At the PW91 level, the (100) surface of In2TeS (Pmn21) (4.2 Å film) shows an EA of 4.32 eV. According to LDA, a sheet of Ge2SSe (Pmc21) (2 layers) (remark: doubtful) has an EA of 3.69 eV. According to r2SCAN+D4, a 2D slab of BiSbTe<sub>3</sub> (R-3m) (2-layer slab) has an EA of 4.39 eV. According to LDA, a 2D slab of ordered GaTe<sub>0.5</sub>Se<sub>0.25</sub>S<sub>0.25</sub> (remark: doubtful) has an EA of 4.19 eV. According to PBE, the (010) facet of ordered Ga<sub>0.2</sub>Al<sub>0.8</sub>As<sub>0.2</sub>Sb<sub>0.8</sub> (P1) (6.5 Å thick layer) has an EA of 4.80 eV. At the r2SCAN+D3(BJ) level, the (101) surface of β-BaZn2As2 (I4/mmm) (7.8 Å film) shows an EA of 3.71 eV. According to PBEsol, the (0001) facet of 4H-Ge (H-capped slab of thickness 13.1 Å) has an EA of 4.11 eV. At the WC level, the (010) facet of Ba<sub>2</sub>LaNbO<sub>6</sub> (C2/m) (12.1 Å thick layer) shows an EA of 1.77 eV. According to PBEsol, the (10-10) facet of hexagonal ZnSe (3.4 Å thick layer) has an EA of 3.43 eV. In experiments on ZnSe (F-43m), the electron affinity is 4.09 eV (300 K). According to MS2, the (001) facet of ordered Sn<sub>0.5</sub>Ge<sub>0.5</sub>O<sub>2</sub> (I4<sub>1</sub>/a) (8.0 Å thick layer) has an EA of 6.43 eV. At the HSEsol level, a sheet of Pt3SSe5 (remark: doubtful) shows an EA of 4.30 eV. According to PBEsol, the (11-20) facet of ordered In<sub>0.5</sub>Ga<sub>0.5</sub>Sb (P3m1) (4.5 Å thick layer) has an EA of 3.81 eV. At the PBEsol level, the (11-20) facet of Pb<sub>4</sub>GeSeTe<sub>4</sub> (R3m) (8.8 Å thick layer) shows an EA of 3.99 eV. According to HSE06, the (100) surface of Pb2SnSe3 (I4/mmm) (8.6 Å film) has an EA of 3.54 eV. At the LAK level, the (11-20) facet of ordered Ga<sub>0.5</sub>Al<sub>0.5</sub>P (R3m) (3.9 Å thick layer) shows an EA of 3.60 eV. According to PBE+D3(BJ), a 2D slab of WSSe (R3m) (2-layer slab) (remark: doubtful) has an EA of 4.52 eV. According to PBE0@PBE, the (001) facet of KCl (9.4 Å thick layer) has an EA of 0.66 eV. Experimentally, KCl (Fm-3m) has an electron affinity of 0.4 eV. According to r2SCAN+D3(BJ), a sheet of Sn3GeS8 (P2/m) (2 layers) has an EA of 5.40 eV. At the r2SCAN+D3(BJ) level, the (100) facet of Al<sub>3</sub>PAs<sub>2</sub> (I-4m2) (10.0 Å thick layer) shows an EA of 4.49 eV. At the SCAN level, the (11-20) facet of ordered Ga<sub>0.2</sub>Al<sub>0.8</sub>P (R3m) (3.9 Å thick layer) shows an EA of 3.73 eV. At the PBE level, a sheet of Pt2Se3Te (remark: doubtful) shows an EA of 4.43 eV. According to PBEsol, the (11-20) facet of ordered Al<sub>0.5</sub>Ga<sub>0.5</sub>N (P3m1) (6.3 Å thick layer) has an EA of 3.65 eV. At the PBEsol level, the (11-20) surface of InGaAlAs3 (P3m1) (6.2 Å film) shows an EA of 4.83 eV. At the PBE level, the (11-20) surface of MgZnO2 (P-6m2) (5.3 Å film) shows an EA of 3.61 eV. At the PBEsol level, the (10-10) facet of TiSiC<sub>2</sub> (P6<sub>3</sub>mc) (8.4 Å thick layer) shows an EA of 4.39 eV. According to PBEsol+D3(BJ), the (11-20) facet of ordered Ga<sub>0.4</sub>Al<sub>0.6</sub>Sb<sub>0.8</sub>As<sub>0.2</sub> (R3m) (4.3 Å thick layer) has an EA of 3.58 eV. At the PBE level, the (10-10) surface of HgSe (P3221) (4.9 Å film) shows an EA of 4.39 eV. According to PBEsol+D3(BJ), the (110) facet of MgO (9.0 Å thick layer) has an EA of 2.68 eV. When MgO (Fm-3m) is measured, the electron affinity is 1 eV. At the revTPSS level, the (010) facet of ordered In<sub>0.75</sub>Al<sub>0.25</sub>As (Cm) (4.2 Å thick layer) shows an EA of 3.57 eV. According to PBEsol, the (100) surface of Al2PAs (Pmn21) (3.9 Å film) has an EA of 3.84 eV. At the PBE level, the (010) facet of In<sub>2</sub>AlP<sub>2</sub>Sb (Imm2) (8.6 Å thick layer) shows an EA of 4.00 eV. According to LAK, a sheet of ZrSnS4 (C2/m) (2 layers) has an EA of 6.18 eV.